Simulation summary

formula  system  method  remark  result
2H-WSe2 (space group P63/mmc) with Sb replacing 2.08% of the Se atoms (6.7×10²⁰ cm⁻³)  bulk layered crystal, periodic array of neutral dopants, at the undoped r2SCAN+rVV10 lattice, no spin-orbit coupling  TASK on r2SCAN+rVV10 geometries  not checked against measurements; the sampled k-points may miss some valleys  E_VBM − EF of the pure host at equal hole concentration with a homogeneous compensating background charge 0.300 eV
gaseous GaMe2(NEt2)  name: (diethylamido)dimethylgallium  G0W0@ωB97X-D3(BJ)//ωB97X-D3(BJ)  not checked against measurements  ionization energy of occupied level 20, counted from the highest, degenerate levels grouped 25.2 eV; ionization energy of occupied level 21, counted from the highest, degenerate levels grouped 27.2 eV